When an O atom (neighbours Ga at 1.83 Å (which has 4 O), Zn at 1.96 Å (3 O), In at 2.08 Å (6 O); 3.22 Å from the defect) at an O vacancy (charge +1; the missing O was bonded to 1 In, 1 Ga and 2 Zn; nearest metals Zn at 1.9 Å, Zn at 1.9 Å, Ga at 2.0 Å, In at 2.4 Å and In at 3.3 Å) in amorphous In-Ga-Zn-O (In:Ga:Zn = 2:3:1) is calculated with r²SCAN (remark: not checked against measurements; a learned potential made the glass; the structure isn't a minimum in HSE06; this form is never the stable one in HSE06), the oxygen-17 isotropic hyperfine coupling (HFC) is -57.1 MHz, the smallest-magnitude principal component of the oxygen-17 hyperfine interaction is -48.1 MHz, the intermediate-magnitude ¹⁷O A-tensor principal component is -48.2 MHz and the ¹⁷O HFC tensor principal value of greatest magnitude is -74.8 MHz. We ran r²SCAN on interstitial La in CuAu-I ordered InGaAs2 in P-4m2 (an ordered alloy, in the lowest form on its migration path) (remark: a rival form or path lies close; not checked against measurements) and found that its charge-state +3 relaxation volume, Fermi level pinned to the valence band edge is 47.1 Å^3 and its charge-state +3 relaxation volume, Fermi level pinned to the conduction band edge is 93.3 Å^3. We ran r2SCAN+rVV10//rev-vdW-DF2 on CH3C(CH3)C(CH3)CH3* dissociation to CH3C(CH2)C(CH3)CH3* + H* at the (0001) surface of ruthenium (remark: the same calculation in rev-vdW-DF2 missed its lab check) and found that its reaction barrier measured from the adsorbed reactant is 0.22 eV and its Ea,app (from the gas-phase reactant) is -1.36 eV. When Mn substituting for Ru at the (110) antiphase boundary in ruthenium monoaluminide (RuAl) in No. 221 (1/2[1-11] shift, after a sideways translation away from the ideal geometry) is calculated with PBEsol on r2SCAN geometries (remark: not checked against measurements), the segregation energy at the site closest to the fault plane (negative = bound) is 0.151 eV and the segregation energy at the lowest-energy site near the fault (negative = bound) is -0.050 eV. When Ti(SiCl3)Cl3 → Ti(SiCl3)Cl2 + Cl (gas phase) is calculated with PBE0-D3(BJ)//ωB97X-D3(BJ) (remark: not checked against measurements), the ΔE_diss(0 K) is 3.69 eV. We ran rev-vdW-DF2 on the GaCl3 adsorption complex on clean Rh(111) (associative (non-dissociative) adsorption at 1.01 nm⁻²) (remark: at best metastable, as a reacted form is lower in r2SCAN+rVV10) and found that its closest bonding distance of adsorbate Ga to surface Rh is 2.39 Å. When the gas-phase reaction Co(MeCp)(C4H6) → Co(C4H6) + MeCp (C4H6: butadiene) is calculated with a collision-limit estimate on CCSD(T)//PBE0-D3(BJ) (remark: not checked against measurements; a ground state's spin is unsure; a large T1 diagnostic), the upper-limit estimate of log10(k∞ / s⁻¹) at T = 200 °C is -30.7, the upper-limit estimate of log10(k∞ / s⁻¹) at T = 300 °C is -21.6 and the upper-limit estimate of log10(k∞ / s⁻¹) at T = 400 °C is -15.2. We ran transition-state theory with Eckart tunneling on ωB97M-V//ωB97X-D3(BJ) on the vapor-phase oxidative addition reaction between Ir(acac)(CO) and CH4 yielding IrH(acac)(CH3)(CO) (acac: acetylacetonate) (remark: this method missed its lab check on rates; in ωB97M-V at 300 °C it's limited by collisions, so only an upper bound; overstated, as the saddle lies below the reactants; may be far slower at low pressure) and found that its log10 of the high-pressure-limit rate constant (cm³ molecule⁻¹ s⁻¹) at 100 °C is -9.2, its log10 of the high-pressure-limit rate constant (cm³ molecule⁻¹ s⁻¹) at 200 °C is -9.2, its log10 of the high-pressure-limit rate constant (cm³ molecule⁻¹ s⁻¹) at 300 °C is -9.2 and its log10 of the high-pressure-limit rate constant (cm³ molecule⁻¹ s⁻¹) at 400 °C is -9.1. When the gas-phase dissociation Ge(OH)(OiPr) → Ge(OH) + OiPr is calculated with r2SCAN-D4//ωB97X-D3(BJ) (remark: not checked against measurements), the ΔE_diss(0 K) is 3.91 eV. When one Cl2 molecule in densified glassy SiO2 (lowest-energy site in one cell, centered 2.53 Å from the nearest atom of the pristine glass, shortest contact Cl–O 2.89 Å) is calculated with PBE0-D3(BJ) on r2SCAN+rVV10 geometries (remark: not checked against measurements; the glass is a bond-switching model; for the intact gas, which may also react with the glass), the solution energy (relative to the free gas, negative if bound) is -0.16 eV. When the TiN(100) surface carrying 5.6 adsorbed hydrogen atoms per nm², with no adsorbates beforehand (0.71 nm² surface cell) is calculated with r2SCAN+rVV10 (remark: a rebuilt layer, which a real surface needn't reach; from a provisional projection), the H-N ICOHP (avg.), added H attached to 1 N is -9.04 eV and the avg. H-N bond order from ICOBI, added H on 1 N is 0.86. We ran HSE06 on r2SCAN geometries on an H atom (neighbours In at 2.02 Å (which has 5 O), Ga at 2.13 Å (5 O); nearest O at 2.24 and 2.34 Å) with the most spin in its sphere at interstitial H (charge 0; as H on metal; nearest metals In at 2.0 Å, Ga at 2.1 Å, Ga at 2.7 Å, Ga at 2.7 Å and In at 2.8 Å) in amorphous InGaZnO4 (cooled at 3 K/ps) (remark: a learned potential made the glass; the structure isn't a minimum in HSE06; this form is never the stable one in HSE06) and found that its ¹H isotropic hyperfine coupling constant is 1121 MHz, its A_min(¹H) (hyperfine principal value of smallest magnitude) is 1116 MHz, its second-strongest principal hyperfine coupling to the hydrogen-1 nucleus is 1120 MHz and its ¹H hyperfine interaction along the principal axis of strongest coupling is 1129 MHz. When Cr(i) in 2H-tungsten(IV) selenide in No. 194 is calculated with HSE (remark: a lower state may be missing; less sure for a partly filled d or f shell; a charge may not be stable; this method missed its lab check), the E(2+/+) - E_VBM is 0.08 eV and the E_CBM - E(2+/+) is 1.44 eV. When an O atom (bonded to 3 In; 2.37 Å from the defect) at interstitial H (charge +1; as a hydroxyl; nearest metals In at 2.6 Å, In at 2.7 Å, Zn at 2.9 Å, In at 3.2 Å and In at 3.3 Å) in amorphous In-Ga-Zn-O (In:Ga:Zn = 4:2:3) is calculated with r²SCAN (remark: such values missed their lab check; a learned potential made the glass), the ¹⁷O NMR quadrupolar coupling parameter C_Q is 3.24 MHz and the ηQ is 0.85. We ran PBE0-D3(BJ)/SMD//B3LYP-D4 on the aqueous cleavage of the Ge-O bond of Ge(OH)F2-OGe(OH)3 (a cluster model of GeO2) by H3PO4 (3 further explicit waters, etchant at 1 mol/L, associative path) (remark: this method missed its lab check) and found that its overall free-energy barrier ΔG‡ (25 °C, largest climb from the reactants or any earlier minimum, even an off-pathway one) is 30.7 kJ/mol and its common logarithm of the transition-state theory (TST) rate per bond per second in 1 molar etchant at 25 °C is 7.4. We ran transition-state theory with Eckart tunneling on PBE0-D3(BJ)//ωB97X-D3(BJ) on the gas-phase addition MoO2Cl2 + SiH4 → MoO(SiH3)(OH)Cl2 (remark: not checked against measurements; may be far slower at low pressure) and found that its log10 of the high-pressure-limit rate constant (cm³ molecule⁻¹ s⁻¹) at 100 °C is -34.8, its log10 of the high-pressure-limit rate constant (cm³ molecule⁻¹ s⁻¹) at 200 °C is -30.4, its log10 of the high-pressure-limit rate constant (cm³ molecule⁻¹ s⁻¹) at 300 °C is -27.4 and its log10 of the high-pressure-limit rate constant (cm³ molecule⁻¹ s⁻¹) at 400 °C is -25.2.